Crystal	Case	Theory	Remark	Result
reaction Hf(HN(CH3)2)(NH2)(Cp)* → Hf(NH2)(Cp)* + HN(CH3)2* on Hf/N-terminated HfN(100)	-	RPBE//rev-vdW-DF2	this method puts whole depositions too far uphill	ΔE_rxn (species adsorbed separately) -0.81 eV
CH3_ad → CH2_ad + H_ad on Rh(211) with a pre-existing CH3 adlayer of density 7.5 nm⁻²	periodic surface cell of 1.07 square nanometres	rev-vdW-DF2	not checked against measurements; an adsorbed state may be short-lived	ΔE_rxn (species adsorbed separately) -0.25 eV
H loss from cyclo[CCH(O)CH2CH2CCHCH2CH2]* to the surface, giving cyclo[CCCH2CH2CCH(O)CH2CH2]* + H*, on Ir(100)	-	RPBE//rev-vdW-DF2	not checked against measurements	ΔE_rxn (species adsorbed separately) -0.46 eV
loss of one H atom from adsorbed BH3 to the Mo(110) surface, leaving BH2* and H*, at a N(CH3)2 precoverage of 2.7 per nm²	periodic surface cell of 1.12 square nanometres	optB88-vdW//rev-vdW-DF2	not checked against measurements	ΔE_rxn (species adsorbed separately) -0.24 eV
Ge(110) surface with each topmost Ge atom bonded to one H atom	etch step (*Ge)(*GeH)GeCl2 → the surface without it + GeCl2(g) (GeCl2 leaving; once the site has reacted with 1 HCl), lateral cell size: 1.36 nm²	rev-vdW-DF2//r²SCAN+rVV10	r2SCAN+rVV10 missed its lab check on desorption	reaction energy to separated products 0.41 eV; energy required to desorb the volatile reaction product 0.44 eV
reaction Al(CH3CH(CH2)CH3)(MeCp)* → Al(CH3CH(CH2)CH3)* + (MeCp)* on Al-terminated D023-ZrAl3(110)	-	r²SCAN+rVV10//rev-vdW-DF2	this method puts whole depositions too far uphill	ΔE_rxn (species adsorbed separately) -0.23 eV
reaction Ru(C6H6)(chd)* → Ru(cyclo[CCHCHCHCHCH])(chd)* + H* on Al/Ru-terminated RuAl(110)	chd: 1,3-cyclohexadiene	rev-vdW-DF2	this method puts whole depositions too far uphill; an adsorbate's ring lies on the surface, and has nearly left its metal	ΔE_rxn (species adsorbed separately) -2.45 eV
MoOBr2* → MoOBr* + Br* on the Mo/Si-terminated (110) surface of tetragonal MoSi2	-	rev-vdW-DF2	this method puts whole depositions too far uphill	ΔE_rxn (species adsorbed separately) 0.17 eV
reaction MoCp2* + H* → Mo(Cp)* + CpH* on Mo/N-terminated β-Mo2N(001)	-	r²SCAN+rVV10//rev-vdW-DF2	this method puts whole depositions too far uphill; an adsorbate's ring lies on the surface, and has nearly left its metal	ΔE_rxn (species adsorbed separately) -0.11 eV